First-principles data

crystal, space group, system, functional, remark, result
clean amorphous InGaZnO4 surface, -, "N atom (bonded to N and O) of intact adsorbed N2O, surface coverage 0.86 nm⁻²", r2SCAN+rVV10, "one small patch, and a learned potential made the glass", bond length N-N 1.13 Å; bond length N-O 1.16 Å; height above the adsorbate-free surface's top heavy atom 1.2 Å
clean W(110) surface, -, "reaction [C2H5O]* + MoCl5 → Cl* + [C2H5O]MoCl4* at a full inhibitor layer of ethanol (bound by EtOH → C2H5O* + ½ H2; 6.7 per nm²), less one molecule per cell,, simulation cell cross-section 1.48 nm²", r2SCAN+rVV10, "not checked against measurements; from a constrained structure, not a true saddle; the reference layer relaxed to a lower form; the top may be a constrained point on the way into the layer", transition-state energy (relative to the separated reactants) -1.55 eV
"methylated a-SiO2 slab modeling SiOCH, bearing 2.8 Si-CH3 groups and 1.4 OH groups per nm²", -, "methanesulfonic acid adsorbed, 1.45 nm² supercell, gas pressure 10 Pa", transition-state theory on HSE06-D3(BJ)//r2SCAN+rVV10, not checked against measurements; one patch of a glass that a learned potential made; the slab may have a lower form, "log10 of the equilibrium fractional coverage by the intact molecule, ignoring reactions (250 °C) -4.1"
SiO2 on relaxed Si0.5Ge0.5(001), -, Si atom (bonded to 4 O at 1.61 to 1.63 Å; 5.7 Å into the amorphous SiO2 from the interface) in a stack, DFT-HSE06, one small model of the interface; the alloy is an ordered stand-in, intrinsic-atomic-orbital (IAO) charge of Si (ground state) 1.86 e
H atom adsorbed on the clean Cu(110) surface, -, coverage of 0.93 nm⁻², r2SCAN+rVV10, -, shortest bond from adsorbate H to surface Cu 1.63 Å
the gas-phase reaction TeCl2 + NH3 → TeCl(NH2) + HCl, -, -, transition-state theory on CCSD(T)//PBE0-D3(BJ), not checked against measurements; the saddle lies below the separated products; the barrier from the reactants' complex may be much higher, log10 of the rate per molecule in s⁻¹ under 100 Pa of the co-reactant (200 °C) 0.0; log10 of the rate per molecule in s⁻¹ under 100 Pa of the co-reactant (300 °C) 0.4; log10 of the rate per molecule in s⁻¹ under 100 Pa of the co-reactant (400 °C) 0.7
"Ru(0001), with a quarter layer of O in hcp hollows (2×2)", -, "Si atom (bonded to 4 C) of intact adsorbed SiMe4, coverage 0.99 per nm²", r2SCAN ΔSCF on r2SCAN+rVV10 geometries, "its lab check passed, but had no case like this; the hole is probably overscreened in this small cell", "core-level Si 2p3/2 binding energy (from the Fermi level, calibrated to one measured line) 99.98 eV"
Mo3Si, Pm-3n, Al on Mo's site, PBEsol + defect scattering theory, not checked against measurements, residual resistivity in the dilute limit 15.9 μΩ cm per at.%
NiTaTe2, No. 53, "r2SCAN-relaxed structure, c < b < a", DFT-r2SCAN, "without dispersion, so weakly bound layers or chains may lie too far apart", mean Fermi velocity 3.19 ×10⁵ m/s
bare RuAl(110), -, "C atom (bonded to 2 H, and to 2 Ru and Al of the surface) of intact adsorbed CH2, coverage 1.00 per nm²", r2SCAN ΔSCF on r2SCAN+rVV10 geometries, not checked against measurements, "core-level C 1s binding-energy shift (relative to C bonded to 4 H in gaseous CH4, after adding the adsorbate-free surface's work function) -3.00 eV; initial-state part of the C 1s shift (relative to C bonded to 4 H in gaseous CH4, after adding the adsorbate-free surface's work function) 1.66 eV; final-state (screening) part of the C 1s shift (relative to C bonded to 4 H in gaseous CH4, after adding the adsorbate-free surface's work function) -4.66 eV"
magnesium-doped wurtzite ZnO (58.3% of cation sites), -, "zero stress, one Mg28Zn20O48 special quasirandom structure (SQS)", DFT-PBEsol, not checked against measurements, longitudinal sound speed along c at open circuit 7.03 km/s
gaseous FeI(CO)2, -, name: dicarbonyliodoiron, ωB97M-V//ωB97X-D3(BJ), spin-contaminated, change in the anion's energy on relaxing from the neutral's geometry -0.46 eV
amorphous Cu50Zr50 with one added Rh atom, -, "inserted into the largest voids, then relaxed, average over sites", RPBE on r2SCAN geometries, the same calculation in r2SCAN missed its lab check; a learned potential made the glass; other atoms move most in some hops; single hops understate the barrier to diffusion, barrier of the easiest single hop 0.71 eV
single Y atom on suspended single-layer GaS with one V_S in the top face, -, at the transition state for crossing the sheet, r2SCAN+rVV10, "the highest hop lies on one face, not in the crossing", height above the sheet's mid-plane -4.00 Å; Bader charge of Y 1.49 e; Hirshfeld moment of Y 0.81 μB; net spin moment 1 μB; shortest Y-S distance 2.55 Å; shortest Y-Ga distance 3.18 Å
polar Pca2₁ Hf0.5Zr0.5O2 with cation-site fractions of 6.25% Al and 6.25% Ta, -, "(001) film, biaxial strain ε = -2%, one quasi-random cation arrangement in a Hf14Zr14Al2Ta2O64 cell", r2SCAN+rVV10, -, volume per cation site 32.17 Å³; mean polar displacement of the anions from their fluorite sites 0.280 Å; mean in-plane stress (positive if tensile) -9.3 GPa
amorphous Si4O5N2, -, "reaction Si-O + HF → Si-F + H-O of one molecule with one Si-O bond, at one 1.62 Å bond picked as typical, with the attacked Si bonded to 4 O, and the leaving O to 2 Si at an angle of 131° to the bond, in the product", r2SCAN+rVV10, a learned potential made the glass, Bader charge of the attacked Si 3.29 e; Bader charge of the leaving O -1.50 e; Bader charge of the molecule's F -0.84 e; Bader charge of the transferred H 0.68 e
β-I2Zr, -, -, RPBE//rev-vdW-DF2, not checked against measurements, harmonic free energy of formation at 200 °C (from solid Zr and I2 gas at 1 bar) -0.552 eV/atom; harmonic free energy of formation at 300 °C (from solid Zr and I2 gas at 1 bar) -0.494 eV/atom; harmonic free energy of formation at 400 °C (from solid Zr and I2 gas at 1 bar) -0.436 eV/atom
4H-CSi, No. 186, "point defect Si_i, 4H polytype, charge -2, C1 symmetry, local vibrational mode: the 4th highest of 4 found about its light atoms, mostly of atoms other than the defect's Si, in a phonon gap", DFT-r2SCAN, further local modes may be missing, share of the mode's kinetic energy (on a nearby C) 0.31; share of the mode's kinetic energy (on a C 1.89 Å from the defect's Si) 0.18; share of the mode's kinetic energy (on a C 1.82 Å from the defect's Si) 0.06; share of the mode's kinetic energy (on the defect's Si) 0.05; share of the mode's kinetic energy (on a Si 2.36 Å from the defect's Si) 0.04
amorphous Al2O3 with 7.2 OH per nm², -, "surface Al atom (bonded to 4 O, and to O of the adsorbate; 1.8 Å below the adsorbate-free surface's top heavy atom) beside reacted MeSO3H (split into CH3O3S (on Al) and H (on O)), coverage 0.90 per nm²", r2SCAN ΔSCF on r2SCAN+rVV10 geometries, "its lab check passed, but had no case like this; one small patch, and a learned potential made the glass; the surface is metastable, as it has a lower form; its calibration, in a metal, may not carry over; other products may be lower", "core-level Al 2p3/2 binding energy (from the vacuum level of the adsorbate-free surface, calibrated to one measured line) 79.75 eV"
P substituting for Sc at the Σ3 (112)[1-10] symmetric tilt grain boundary in L12 Al3Sc, -, "most stable site, one solute atom per 1.64 nm²", DFT-r2SCAN, -, shortest P-Sc distance from the solute 2.72 Å; shortest P-Al distance from the solute 2.74 Å; Bader charge of the P solute -1.71 e; Voronoi volume of the P solute 18.4 Å³
180° domain boundary on (31-40) in wurtzite LiI, -, "stepped IDB* (a kink each 3½ cells), propagating through movement of those kinks, under +3% c-plane biaxial strain", DFT-PBEsol, not checked against measurements, wall energy 17.6 mJ/m²; barrier for the whole wall to move one step 9.7 mJ/m²; change in polarization across the wall 39.3 μC/cm²
tantalum adatom on the aluminum-terminated (101) face of D022-type Al3Ta, -, "lowest-energy termination, no surface reconstruction", DFT-r2SCAN, not checked against measurements; its lowest form is Ta on Al's site plus Al adatom; a lower path may exist; this ideal face wouldn't be stable in equilibrium, Vineyard attempt frequency (along [010]) 4.9 THz; magnitude of the saddle's imaginary frequency (along [010]) 2.0 THz
H-terminated Ge(100)-(2×1) (one H per dimer atom), -, "etch step (*Ge)2(*GeH)GeH + HF(g) + NH3(g) → (*Ge)2(*GeH)GeF + H2(g) + NH3(g) (HF replacing H, with NH3 as the proton's relay), supercell cross-section 1.28 nm²", r2SCAN+rVV10, this method missed its lab check on barriers, activation barrier (from the adsorbed state) 1.24 eV; transition-state energy (relative to the separated reactants) 0.20 eV; reverse barrier (from the adsorbed products) 1.05 eV
"reaction CH3C(O)OOH + [SiH(OH)(BH3)(SiH3)]⁻ = CH3COOH + [Si(OH)2(BH3)(SiH3)]⁻ (aqueous, as written)", -, "undissociated species, c = 1 mol/L, pure H2O as implicit solvent only", ωB97M-V/C-PCM//B3LYP-D4, checked against only a few measurements, Gibbs energy of reaction at 25 °C -430.4 kJ/mol
clean NiAl(110) surface, -, "O atom (bonded to C and Al, and to Al of the surface) of intact adsorbed AlMe2(OiPr), surface coverage 1.08 nm⁻²", PBEsol ΔSCF on r2SCAN+rVV10 geometries, "its lab check passed, but had no case like this", "core-level O 1s binding energy (from the Fermi level, calibrated to one measured line) 531.67 eV"
gaseous Hf(NMe2)2(OMe)⁺, -, "singlet, cation of: bis(dimethylamido)(methoxo)hafnium", ωB97X-D3(BJ), -, shortest Hf-N distance (center to ligand) 1.968 Å; longest Hf-N distance (center to ligand) 1.988 Å; Hf-O distance 1.883 Å; N-Hf-N angle 113 degrees; smallest N-Hf-O angle 111 degrees; largest N-Hf-O angle 114 degrees
[PtCl3(OH)]²⁻ dianion in the aqueous phase, -, S = 0 state in square-planar geometry, ωB97M-V/SMD//B3LYP-D4 with 12 explicit outer waters, -, total intrinsic atomic orbital charge on the outer waters -0.43 e
"hydroxylated monoclinic ZrO2(-111), with 4.5 bridging OH per nm²", -, "surface Zr atom (bonded to 6 O, and to O of the adsorbate; 1.8 Å below the adsorbate-free surface's top heavy atom; one of 2 alike) beside reacted HCOOH (split into CHO2 (on Zr) and H (on O)), coverage 0.75 per nm²", r2SCAN on r2SCAN+rVV10 geometries, other products may be lower, "Bader charge of Zr (ground state) 2.65 e; Bader charge of Zr (with the core hole, counting its charge) 2.70 e; range of the initial-state Zr 3d5/2 shifts over the like atoms (highest less lowest) 0.22 eV"
CsGa7, No. 166, r2SCAN-optimized geometry, HSE06 + Boltzmann transport with a constant mean free path, the same calculation in r2SCAN missed its lab check; so anisotropic that a polycrystal's value can lie far from the mean, apparent carrier density from the size of the mean Hall coefficient at 295 K 0.110 ×10²² cm⁻³; Hall mobility at 295 K per nm of mean free path 11.2 cm²/(V s)
amorphous In-Ga-Zn oxide (In:Ga:Zn = 1:3:6), -, "O atom (bonded to 1 In and 3 Zn; to 1 In and 2 Zn without the defect; 2.84 Å from the defect) at interstitial H (charge -1; as a hydroxyl; nearest metals Zn at 2.5 Å, Zn at 2.6 Å, In at 2.7 Å, Ga at 3.0 Å and Zn at 3.0 Å)", LAK on r2SCAN geometries, "such values missed their lab check; a learned potential made the glass; it may ionize in a larger cell; metals trap two of the electrons, and in HSE06 such forms are almost never as stable as charge +1; includes a lasting rearrangement of the glass", quadrupole coupling C_Q of ¹⁷O 4.21 MHz
aqueous cleavage of the B-O bond of [B(OH)2F-OSiH3]⁻ (a cluster model of borosilicate glass) by acid hydrolysis with H3O⁺, -, dissociative route in 1 M etchant with 3 extra explicit solvent waters, r2SCAN-D4/SMD//B3LYP-D4, this method missed its lab check, "Gibbs energy of the reactant complex relative to the separated reactants (25 °C) -15.1 kJ/mol; Gibbs energy of the first transition state relative to the separated reactants (B-O breaks, 25 °C) 20.1 kJ/mol; Gibbs energy of the intermediate relative to the separated reactants (with the bond broken and nothing in its place, 25 °C) -2.8 kJ/mol; Gibbs energy of the second transition state relative to the separated reactants (B-O forms, 25 °C) 18.8 kJ/mol; Gibbs energy of the product complex relative to the separated reactants (25 °C) -1.7 kJ/mol"
2H-S2W, -, "V_W-C_S complex, 2H polytype, at the measured lattice, charge 0, atom: S with 1 C at 1.80 Å and 2 W at 2.44 to 2.49 Å, 1.6 Å from the defect", r2SCAN ΔSCF, "such values missed their lab check, which had only other elements", core-level S 2p binding-energy shift (relative to the perfect crystal) 1.05 eV; initial-state part of the S 2p shift (relative to the perfect crystal) 0.99 eV; final-state (screening) part of the S 2p shift (relative to the perfect crystal) 0.06 eV